First-principles data

Calculations on a sheet of ScInS3 (space group P21/m) (2 layers) with r2SCAN+D3(BJ) yield an ionization potential (IP) of 6.7 eV.

Calculations on Y2FeAl6 (space group Fm-3m, No. 225) with GGA-PBEsol yield an E_f of -0.4 eV per atom.

With r²SCAN, we obtain for a neutral In vacancy (V_In) (next to 4 P) in In4P3As (space group Pmm2, No. 25) (32-atom cell) an average outward movement of the atoms coordinating the defect site of -0.068 angstrom and a largest host-atom relaxation distance of 0.213 angstrom.

With SCAN+rVV10, we obtain for Au2In3Sb (space group P-4m2, No. 115) an E_f of -0.3 eV per atom.

With GGA-PBEsol, we obtain for a Rb substitutional on Ba (Rb_Ba) in BaMgLaRuO6 (space group I-4, No. 82) (1 in 4) (remark: not the ground state) a substitutional energy of 3.9 eV.

Calculations on the AgSn2Bi (001) surface (space group Cmcm, No. 63) (8.5 Å film) with r²SCAN yield an electronic DOS in a window of about ±0.2 eV centered on the Fermi energy of 0.470 states/eV per atom.

With r2SCAN-L, we obtain for a Fe substitutional on Ni (Fe_Ni) in Sc3PdNi2 (space group P4/mmm, No. 123) (1 in 8) (remark: doubtful: it includes the strain energy of another functional's geometry) a substitutional energy of 0.8 eV.

Calculations on the Ba2SeH2 (10-11) surface (space group P-3m1, No. 164) (13.9 Å film) with HSE yield a calculated smallest valence-to-conduction band gap at the same k-point of 2.772 eV.

With MEAM (force field), we obtain for MoPd5 (space group Cmmm, No. 65) a polycrystalline shear modulus in the Voigt-Reuss-Hill approximation of 57.63 GPa, a VRH-averaged elastic modulus E of 158.6 GPa, a νH of 0.376, a polycrystalline longitudinal sound velocity of 4.963 km s⁻¹, an isotropic aggregate VS of 2.214 km s⁻¹ and an elastic Debye temperature θD of 303.0 K.

With GGA-PBEsol, we obtain for Co substituting for Pd (site 3 of 4) in Pt4Pd7Ni (space group P-3m1) (14.3% Co) an a-axis length of 2.714 angstrom, a lattice parameter c of 26.58 angstrom, a mean dopant–neighbour distance over the 12 closest atoms of 2.610 angstrom and a change in average atomic volume of -1.979 %.

With GGA-PBEsol, we obtain for CsRb3Cd4O2Se4 (space group P1, No. 1) a reciprocal of the direction-averaged inverse hole effective mass of 0.558 m0 and an energy relative to the composition-weighted average of Cs2Cd2OSe2 and Rb2Cd2OSe2 in their C2/m forms of 1.912 meV per atom.

With r²SCAN, we obtain for Ta5Mn (space group Cmmm, No. 65) an electronic DOS in a window of about ±0.4 eV centered on the Fermi energy of 0.944 states/eV per atom.